Ge(SiH3)2F-H + H2O2 reaction (aqueous Ge-H oxidation, cluster model of SiGe), microsolvated by 3 additional waters, etchant at 1 mol L⁻¹, alternative to the lowest-energy path found, oxidation in a single step by ωB97M-V/SMD//B3LYP-D4 (remark: this method missed its lab check; probably too high, as this functional overestimates saddles with a long O-O bond; ωB97M-V's barriers for Ge and SiGe are far above those from measured etch rates) -> overall free-energy barrier ΔG‡ (25 °C, largest climb from the reactants or any earlier minimum) 162.3 kJ/mol
hydrolysis in aqueous acid (H3O⁺) of the silicon–nitrogen bond of SiH3-NHSiH3 (a cluster representing hydrogen-rich nitride or polysilazane), associative pathway, 3 additional explicit waters, etchant concentration 1 mol/L by ωB97M-V/SMD//B3LYP-D4 (remark: this method missed its lab check; rough, as its top isn't a saddle; ωB97M-V's Si-N barriers are far below those from measured etch rates) -> overall free-energy barrier ΔG‡ (25 °C, largest climb from the reactants or any earlier minimum) 38.9 kJ/mol, log10 of the reaction rate per bond in 1/s from the Eyring equation at 25 °C with 1 M etchant 6.0, per-bond log_10(k_TST/L mol⁻¹ s⁻¹) at 25 °C in the dilute limit 6.0
GeH(OH)2-GeH3 + HF reaction in water (Ge-Ge cleavage, Ge cluster model), associative pathway, 3 additional explicit waters, etchant concentration 1 mol/L by ωB97M-V/C-PCM//B3LYP-D4 (remark: this method missed its lab check; ωB97M-V's barriers for Ge and SiGe are far above those from measured etch rates) -> overall free-energy barrier ΔG‡ (25 °C, largest climb from the reactants or any earlier minimum) 147.7 kJ/mol, log10 of the reaction rate per bond in 1/s from the Eyring equation at 25 °C with 1 M etchant -13.1
the aqueous oxidation of the Ge-Si bond of Ge(SiH3)(OH)2-SiH3 (a cluster model of SiGe) by H2SO5, 3 further explicit waters, etchant at 1 mol/L, its parts already together, multistep oxidation by r²SCAN-D4/SMD//B3LYP-D4 (remark: this method missed its lab check; a lower path may exist; ωB97M-V's barriers for Ge and SiGe are far above those from measured etch rates) -> overall free-energy barrier ΔG‡ (25 °C, largest climb from the reactants or any earlier minimum) 51.3 kJ/mol, decadic logarithm of the Eyring–Polanyi rate per bond in s⁻¹ at 25 °C with the pre-formed etchant complex at 1 mol dm⁻³ 3.8
HF2⁻-mediated Ge–Ge scission of Ge(GeH3)(SiH3)(OH)-GeH3 (a cluster representing SiGe) in aqueous medium, 3 additional explicit water molecules, 1 M etchant, direct pathway without adduct formation by ωB97M-V/SMD//B3LYP-D4 (remark: this method missed its lab check; ωB97M-V's barriers for Ge and SiGe are far above those from measured etch rates) -> overall free-energy barrier ΔG‡ (25 °C, largest climb from the reactants or any earlier minimum) 137.2 kJ/mol, log10 of the reaction rate per bond in 1/s from the Eyring equation at 25 °C with 1 M etchant -11.2, per-bond log_10(k_TST/L mol⁻¹ s⁻¹) at 25 °C in the dilute limit -11.2
attack of HF(aq) that breaks the Si–N bond of Si(NH2)2F-NHSiH3 (a cluster representing silicon nitride), plus 4 explicit H2O, etchant conc. 1 M, proceeding associatively on a path other than the lowest found by ωB97M-V/SMD//B3LYP-D4 (remark: this method missed its lab check; ωB97M-V's Si-N barriers are far below those from measured etch rates) -> overall free-energy barrier ΔG‡ (25 °C, largest climb from the reactants or any earlier minimum) 72.0 kJ/mol
Ge-Si bond oxidation in an aqueous medium with H2O2 as the oxidizing agent (SiGe represented by a GeH3-SiH3 cluster), microsolvated by 3 additional waters, etchant at 1 mol L⁻¹, alternative to the lowest-energy path found, oxidation in a single step by ωB97M-V/C-PCM//B3LYP-D4 (remark: this method missed its lab check; ωB97M-V's barriers for Ge and SiGe are far above those from measured etch rates) -> overall free-energy barrier ΔG‡ (25 °C, largest climb from the reactants or any earlier minimum) 145.8 kJ/mol
cleavage of the Si–C bond in Si(OH)3-CH2SiH3 (model cluster for SiC or SiCO) by aqueous OH⁻, associative pathway, 3 additional explicit waters, etchant concentration 1 mol/L by r²SCAN-D4/SMD//B3LYP-D4 (remark: this method missed its lab check) -> overall free-energy barrier ΔG‡ (25 °C, largest climb from the reactants or any earlier minimum) 100.1 kJ/mol, log10 of the reaction rate per bond in 1/s from the Eyring equation at 25 °C with 1 M etchant -4.7
aqueous cleavage of the Si-N bond of Si(NH2)3-NHSiH3 (a cluster model of silicon nitride) by water (helped by NH4⁺), associative pathway, 3 additional explicit waters, etchant concentration 1 mol/L by LC-ωPBE-D3(BJ)/SMD//B3LYP-D4 (remark: this method missed its lab check; probably overstates the barrier, as another protonated group would leave first; ωB97M-V's Si-N barriers are far below those from measured etch rates) -> overall free-energy barrier ΔG‡ (25 °C, largest climb from the reactants or any earlier minimum) 43.1 kJ/mol, log10 of the reaction rate per bond in 1/s from the Eyring equation at 25 °C with 1 M etchant 5.2
In-O bond breaking by H2O in the water-solvated In(OH)F(H2O)-OIn(OH)2(H2O) cluster model of In2O3, 3 extra explicit H2O, pure water, hydrolysis reaction by r²SCAN-D4/SMD//B3LYP-D4 (remark: this method missed its lab check; the metal has fewer neighbors than in many solids, so may react far more easily than its film; the metal may hold too few waters; ωB97M-V's barriers on metals are below measured ones; forms with a further bridge, which can be much lower, were left out) -> overall free-energy barrier ΔG‡ (25 °C, largest climb from the reactants or any earlier minimum) 44.0 kJ/mol, log10 of the reaction rate per bond in 1/s from the Eyring equation for pure water at 25 °C 5.1
aqueous oxidation of the Si-Si bond of SiH(OSiH3)2-SiH3 (a cluster model of silicon's native oxide) by peracetic acid, microsolvated by 3 additional H2O, c(etchant) = 1 mol/L, oxidation in multiple steps by LC-ωPBE-D3(BJ)/SMD//B3LYP-D4 (remark: this method missed its lab check) -> overall free-energy barrier ΔG‡ (25 °C, largest climb from the reactants or any earlier minimum) 97.7 kJ/mol, log10 of the reaction rate per bond in 1/s from the Eyring equation at 25 °C with 1 M etchant -4.3
Ge–Si bond cleavage in GeH(GeH3)2-SiH3 (a cluster model of SiGe) by HF in aqueous solution, 3 additional explicit water molecules, 1 M etchant, direct pathway without adduct formation by ωB97M-V/C-PCM//B3LYP-D4 (remark: this method missed its lab check; ωB97M-V's barriers for Ge and SiGe are far above those from measured etch rates) -> overall free-energy barrier ΔG‡ (25 °C, largest climb from the reactants or any earlier minimum) 224.0 kJ/mol, log10 of the reaction rate per bond in 1/s from the Eyring equation at 25 °C with 1 M etchant -26.4
silicon nitride Si-N scission by HF2⁻ with NH4⁺ (aqueous, cluster model Si(NH2)2(OH)-NHSiH3), explicit solvation by 3 extra waters, 1 molar etchant in preassociated form, associative channel by r²SCAN-D4/SMD//B3LYP-D4 (remark: this method missed its lab check; probably overstates the barrier, as another protonated group would leave first; ωB97M-V's Si-N barriers are far below those from measured etch rates) -> overall free-energy barrier ΔG‡ (25 °C, largest climb from the reactants or any earlier minimum) 42.7 kJ/mol, decadic logarithm of the Eyring–Polanyi rate per bond in s⁻¹ at 25 °C with the pre-formed etchant complex at 1 mol dm⁻³ 5.3
wet-chemical oxidation of the Ge-Ge bond in a GeF3-GeH3 cluster representing germanium by aqueous HO2⁻, microsolvated by 3 additional H2O, c(etchant) = 1 mol/L, oxidation in multiple steps by r²SCAN-D4/SMD//B3LYP-D4 (remark: this method missed its lab check; ωB97M-V's barriers for Ge and SiGe are far above those from measured etch rates) -> overall free-energy barrier ΔG‡ (25 °C, largest climb from the reactants or any earlier minimum) 80.9 kJ/mol, log10 of the reaction rate per bond in 1/s from the Eyring equation at 25 °C with 1 M etchant -1.4
aqueous-phase HF2⁻ attack cleaving the Si–O linkage of a SiF3-OB(OH)2 cluster representing borosilicate glass, plus 3 explicit H2O, etchant conc. 1 M, proceeding associatively on a path other than the lowest found by r²SCAN-D4/SMD//B3LYP-D4 (remark: this method missed its lab check; rough, as a constrained structure stands in for a saddle) -> overall free-energy barrier ΔG‡ (25 °C, largest climb from the reactants or any earlier minimum) 22.3 kJ/mol
B-O bond-breaking reaction of water with the borosilicate glass model BF2-OSi(OH)3 in aqueous solution, in neat water with 3 additional explicit waters, associative route by LC-ωPBE-D3(BJ)/SMD//B3LYP-D4 (remark: this method missed its lab check) -> overall free-energy barrier ΔG‡ (25 °C, largest climb from the reactants or any earlier minimum) 51.1 kJ/mol, log10 of the reaction rate per bond in 1/s from the Eyring equation for pure water at 25 °C 3.8
the aqueous cleavage of the Si-O bond of Si(OSiH3)(OH)2-OSiH3 (a cluster model of SiO2) by HF, 2 further explicit waters, etchant at 1 mol/L, associative path by PBE0-D3(BJ)/SMD//B3LYP-D4 (remark: this method missed its lab check) -> overall free-energy barrier ΔG‡ (25 °C, largest climb from the reactants or any earlier minimum) 67.5 kJ/mol, log10 of the reaction rate per bond in 1/s from the Eyring equation at 25 °C with 1 M etchant 1.0
the aqueous cleavage of the Si-N bond of Si(NH2)3-N(CH3)2 (a cluster model of SiCN) by HF with H3O⁺, 3 further explicit waters, etchant at 1 mol/L, its parts already together, associative path by ωB97M-V/C-PCM//B3LYP-D4 (remark: this method missed its lab check; probably overstates the barrier, as another protonated group would leave first; ωB97M-V's Si-N barriers are far below those from measured etch rates) -> overall free-energy barrier ΔG‡ (25 °C, largest climb from the reactants or any earlier minimum) 37.4 kJ/mol, decadic logarithm of the Eyring–Polanyi rate per bond in s⁻¹ at 25 °C with the pre-formed etchant complex at 1 mol dm⁻³ 6.2
HF2⁻-induced Ge–Ge cleavage of GeH(GeH3)(OH)-GeH3 in water (cluster model for Ge), plus 3 explicit H2O, etchant conc. 1 M, proceeding associatively on a path other than the lowest found by ωB97M-V/C-PCM//B3LYP-D4 (remark: this method missed its lab check; rough, as a constrained structure stands in for a saddle; ωB97M-V's barriers for Ge and SiGe are far above those from measured etch rates) -> overall free-energy barrier ΔG‡ (25 °C, largest climb from the reactants or any earlier minimum) 121.1 kJ/mol
scission of the Si-N bond of Si(NHSiH3)2F-NHSiH3 (a Si3N4 model cluster) by NH2O⁻ in aqueous solution, associative pathway, 3 additional explicit waters, etchant concentration 1 mol/L by LC-ωPBE-D3(BJ)/SMD//B3LYP-D4 (remark: this method missed its lab check; ωB97M-V's Si-N barriers are far below those from measured etch rates) -> overall free-energy barrier ΔG‡ (25 °C, largest climb from the reactants or any earlier minimum) 64.6 kJ/mol, log10 of the reaction rate per bond in 1/s from the Eyring equation at 25 °C with 1 M etchant 1.5
aqueous Si(OH)3-CH2SiH3 + H3O⁺ acid hydrolysis reaction (Si–C cleavage, cluster model of SiC or SiCO), 1 further explicit water, etchant at 1 mol/L, an alternative to the lowest path found, direct path with no adduct by PBE0-D3(BJ)/SMD//B3LYP-D4 (remark: this method missed its lab check; with so few waters the separated reactants lie too high, so the etchant seems too reactive) -> overall free-energy barrier ΔG‡ (25 °C, largest climb from the reactants or any earlier minimum) 143.2 kJ/mol
[B(OH)F2-OSiH3]⁻ + HF2⁻ reaction (B–O bond cleavage, aqueous, cluster model of borosilicate glass), 3 additional explicit water molecules, 1 M etchant, dissociative pathway by LC-ωPBE-D3(BJ)/SMD//B3LYP-D4 (remark: this method missed its lab check; continuum solvation is poor at so high a charge; rough, as its top isn't a saddle) -> overall free-energy barrier ΔG‡ (25 °C, largest climb from the reactants or any earlier minimum) 95.4 kJ/mol, log10 of the reaction rate per bond in 1/s from the Eyring equation at 25 °C with 1 M etchant -3.9
the aqueous cleavage of the Si-Br bond of SiH(SiH3)2-Br (a cluster model of silicon after a halogen's etch) by water, 3 further explicit waters, in pure water, associative path by ωB97M-V/C-PCM//B3LYP-D4 (remark: this method missed its lab check; rough, as its top isn't a saddle) -> overall free-energy barrier ΔG‡ (25 °C, largest climb from the reactants or any earlier minimum) 26.8 kJ/mol, log10 of the reaction rate per bond in 1/s from the Eyring equation for pure water at 25 °C 8.1
Si–C bond hydrolysis of the low-k SiCOH model cluster Si(OH)2F-CH3 in liquid water, 3 additional explicit water molecules, pure water, associative pathway, not the lowest one found by PBE0-D3(BJ)/SMD//B3LYP-D4 (remark: this method missed its lab check) -> overall free-energy barrier ΔG‡ (25 °C, largest climb from the reactants or any earlier minimum) 177.8 kJ/mol
F⁻ attack on a Si(OH)3-OSiH3 cluster representing SiO2 with Si–O bond rupture in aqueous medium, associative pathway, 4 additional explicit waters, etchant concentration 1 mol/L by ωB97M-V/C-PCM//B3LYP-D4 (remark: this method missed its lab check) -> overall free-energy barrier ΔG‡ (25 °C, largest climb from the reactants or any earlier minimum) 51.7 kJ/mol, log10 of the reaction rate per bond in 1/s from the Eyring equation at 25 °C with 1 M etchant 3.7
Si–O bond cleavage by aqueous OH⁻ in the low-k organosilicate cluster model Si(CH3)(OH)2-OSi(OH)3, associative pathway, 3 additional explicit waters, etchant concentration 1 mol/L by PBE0-D3(BJ)/SMD//B3LYP-D4 (remark: this method missed its lab check) -> overall free-energy barrier ΔG‡ (25 °C, largest climb from the reactants or any earlier minimum) 65.5 kJ/mol, log10 of the reaction rate per bond in 1/s from the Eyring equation at 25 °C with 1 M etchant 1.3
the aqueous cleavage of the Si-O bond of Si(OSiH3)F2-OSiH3 (a cluster model of SiO2) by water (helped by NH3), 3 further explicit waters, etchant at 1 mol/L, associative path by ωB97M-V/C-PCM//B3LYP-D4 (remark: this method missed its lab check) -> overall free-energy barrier ΔG‡ (25 °C, largest climb from the reactants or any earlier minimum) 58.6 kJ/mol, log10 of the reaction rate per bond in 1/s from the Eyring equation at 25 °C with 1 M etchant 2.5
the aqueous cleavage of the In-O bond of In(OH)2(H2O)-OIn(OH)2(H2O) (a cluster model of In2O3) by H2O2 (keeping its O-O bond), 3 further explicit waters, etchant at 1 mol/L, a path on which the metal first binds the new group by r²SCAN-D4/SMD//B3LYP-D4 (remark: this method missed its lab check; the metal has fewer neighbors than in many solids, so may react far more easily than its film; the metal may hold too few waters; ωB97M-V's barriers on metals are below measured ones; forms with a further bridge, which can be much lower, were left out) -> overall free-energy barrier ΔG‡ (25 °C, largest climb from the reactants or any earlier minimum) 39.5 kJ/mol, log10 of the reaction rate per bond in 1/s from the Eyring equation at 25 °C with 1 M etchant 5.9
aqueous cleavage of the Ge-S bond of Ge(OH)3-SGeH3 (a cluster model of sulfur-passivated germanium) by HCl, explicit solvation by 3 extra waters, 1 molar etchant in preassociated form, associative channel by r²SCAN-D4/SMD//B3LYP-D4 (remark: this method missed its lab check) -> overall free-energy barrier ΔG‡ (25 °C, largest climb from the reactants or any earlier minimum) 72.2 kJ/mol, decadic logarithm of the Eyring–Polanyi rate per bond in s⁻¹ at 25 °C with the pre-formed etchant complex at 1 mol dm⁻³ 0.2
cleavage of the Si–Ge bond by aqueous OH⁻ in the SiH2(OH)-GeH3 cluster model of SiGe, associative pathway, 3 additional explicit waters, etchant concentration 1 mol/L by DLPNO-CCSD(T)/CBS//B3LYP-D4 plus ωB97M-V/SMD solvation (remark: this method missed its lab check; ωB97M-V's barriers for Ge and SiGe are far above those from measured etch rates) -> overall free-energy barrier ΔG‡ (25 °C, largest climb from the reactants or any earlier minimum) 69.0 kJ/mol, log10 of the reaction rate per bond in 1/s from the Eyring equation at 25 °C with 1 M etchant 0.7
aqueous cleavage of the Si-N bond of Si(OH)3-N(SiH3)2 (a cluster model of silicon nitride) by NH2OH (by its O), associative pathway, 3 additional explicit waters, etchant concentration 1 mol/L by PBE0-D3(BJ)/SMD//B3LYP-D4 (remark: this method missed its lab check; ωB97M-V's Si-N barriers are far below those from measured etch rates) -> overall free-energy barrier ΔG‡ (25 °C, largest climb from the reactants or any earlier minimum) 76.4 kJ/mol, log10 of the reaction rate per bond in 1/s from the Eyring equation at 25 °C with 1 M etchant -0.6
the aqueous cleavage of the Si-Si bond of Si(SiH3)F2-SiH3 (a cluster model of silicon) by water (helped by HF), 3 further explicit waters, etchant at 1 mol/L, associative path by LC-ωPBE-D3(BJ)/SMD//B3LYP-D4 (remark: this method missed its lab check) -> overall free-energy barrier ΔG‡ (25 °C, largest climb from the reactants or any earlier minimum) 109.9 kJ/mol, log10 of the reaction rate per bond in 1/s from the Eyring equation at 25 °C with 1 M etchant -6.5